compound	space group	theory	remark	result
Sr2MnPbTe4	P2/m	DFT-PBEsol	-	elastic Debye temperature 199.0 K; hole mass (harmonic mean over directions) 0.334 m_e
Al$_{3}$AsSb$_{2}$	Pmm2, No. 25	PET-OMat-S+D3(BJ) (machine-learned potential)	-	elastic Debye temperature 305.2 K
Ba$_{2}$SbAsO$_{6}$	Fm$\bar{3}$m, No. 225	MACE-MPA-0+D3(BJ) (machine-learned potential)	-	elastic Debye temperature 409.1 K
Ti$_{2}$Nb$_{2}$Ru	R$\bar{3}$m, No. 166	DFT-PBEsol	-	elastic Debye temperature 335.8 K
Li$_{2}$SiSSe$_{2}$	Imm2, No. 44	LC-ωPBE	-	elastic Debye temperature 272.3 K
MgPbP$_{2}$	I$\bar{4}$2d, No. 122	DFT-r2SCAN	-	elastic Debye temperature 261.4 K
HfPtAu$_{2}$	P4/mmm, No. 123	DFT-HSE06	-	elastic Debye temperature 74.16 K
LiLa$_{2}$CuO$_{2}$Te$_{2}$	P$\bar{4}$m2, No. 115	DFT-PBEsol	-	elastic Debye temperature 293.1 K
CsScS$_{2}$	P$\bar{3}$m1, No. 164	DFT-PBEsol	-	elastic Debye temperature 302.6 K
Ca$_{2}$FeO$_{3}$	Immm, No. 71	DFT-r2SCAN	doubtful	elastic Debye temperature 565.6 K
Ag2HgSiSe3Te	Cm	DFT-PBEsol	-	elastic Debye temperature 169.9 K
Ti$_{3}$Mo$_{2}$WB$_{6}$	C2, No. 5	DFT-PBEsol	-	elastic Debye temperature 815.3 K
Rb2AgTlI4	P2/m	DFT (LDA)	-	elastic Debye temperature 114.2 K
RbKAuBi	P2$_{1}$/m, No. 11	DFT-PBEsol	-	elastic Debye temperature 108.5 K
Sr$_{4}$Ir$_{2}$Pt$_{2}$C$_{3}$N	Fmmm, No. 69	MACE-MPA-0 (machine-learned potential)	-	elastic Debye temperature 250.2 K
NbZn2Al	P4/mmm	DFT-HSE06	-	elastic Debye temperature 486.8 K
NaLaIn2I6	R3, #146	DFT-PBEsol	-	elastic Debye temperature 80.05 K
PbGe3Si2N8	R-3m	DFT-PBEsol	-	elastic Debye temperature 725.8 K
KNO$_{2}$	C2, No. 5	GAM	-	elastic Debye temperature 202.7 K
SrMg$_{5}$N$_{2}$Sb$_{2}$	I4/mmm, No. 139	PET-OMat-S+D3(BJ) (machine-learned potential)	-	elastic Debye temperature 432.8 K
Mo$_{2}$Ru$_{3}$Ag$_{3}$	Amm2, No. 38	DFT-PBEsol	-	elastic Debye temperature 373.2 K
HfZr$_{2}$TiN$_{4}$	Cmmm, No. 65	DFT-PBEsol	-	elastic Debye temperature 649.4 K
CuAu$_{4}$Sn	C2/m, No. 12	DFT-r2SCAN	-	elastic Debye temperature 147.6 K
GeHfO3	R3m	DFT-r2SCAN	-	elastic Debye temperature 369.5 K
MgCdZnSe$_{3}$	P3m1, No. 156	DFT-PBEsol	-	elastic Debye temperature 220.5 K
Zr$_{4}$CO$_{3}$	P2/m, No. 10	DFT-PBEsol	-	elastic Debye temperature 611.0 K
Ba$_{2}$Au$_{2}$Ag$_{2}$SnGe$_{3}$	C2, No. 5	PET-OMat-S (machine-learned potential)	-	elastic Debye temperature 199.4 K
Mg$_{2}$CdSnTe$_{4}$	P2/m, No. 10	DFT-PBEsol	-	elastic Debye temperature 230.2 K
Sr$_{5}$S$_{4}$Se	C2/m, No. 12	DFT-PBEsol	-	elastic Debye temperature 319.3 K
Ni$_{2}$SnIn	P4/mmm, No. 123	DFT-PBEsol	-	elastic Debye temperature 254.6 K
Sc$_{2}$SbSe	R$\bar{3}$m, No. 166	DFT-HSE06	-	elastic Debye temperature 352.2 K
Ta$_{5}$Nb	Cmmm, No. 65	DFT-PBEsol	-	elastic Debye temperature 257.0 K